LDA run on cadmium sulfide [P6̄m2, no. 187] (remark: doubtful: it includes the strain energy of another functional's geometry) finished: energy relative to zinc blende = 258.8 meV/atom
MACE-MPA-0 (machine-learned potential) run on B1 magnesium telluride finished: energy relative to zinc blende = 77.90 meV/atom
rigid-ion Morse (force field) run on zinc oxide [P6₃/mmc, no. 194] (remark: doubtful: it includes the strain energy of another functional's geometry) finished: energy relative to zinc blende = 320.5 meV/atom
WC run on wurtzite boron phosphide finished: energy relative to zinc blende = 10.35 meV/atom
LDA run on wurtzite aluminum arsenide (remark: doubtful: it includes the strain energy of another functional's geometry) finished: energy relative to zinc blende = 5.01 meV/atom
GFN1-xTB (tight binding) run on GeSn [P6₃mc, no. 186] finished: energy relative to zinc blende = 19.19 meV/atom
r2SCAN run on hexagonal gallium phosphide (remark: doubtful: it includes the strain energy of another functional's geometry) finished: energy relative to zinc blende = 9.43 meV/atom
PET-OMAD-S (machine-learned potential) run on wurtzite aluminum antimonide [P6₃mc, no. 186] finished: energy relative to zinc blende = 3.36 meV/atom
PET-OMAD-S (machine-learned potential) run on B1 indium nitride, started as Pmmn finished: energy relative to zinc blende = 154.9 meV/atom
PBEsol run on BeSe [P63/mmc] finished: energy relative to zinc blende = 434.0 meV/atom
PBE run on wurtzite aluminum nitride [P6₃mc, no. 186] finished: energy relative to zinc blende = -21.35 meV/atom
LDA run on NiAs-type BeTe [P63/mmc] (remark: doubtful: it includes the strain energy of another functional's geometry) finished: energy relative to zinc blende = 445.8 meV/atom
r2SCAN run on rock-salt silicon carbide [Fm3̄m, no. 225] (remark: doubtful: it includes the strain energy of another functional's geometry) finished: energy relative to zinc blende = 854.9 meV/atom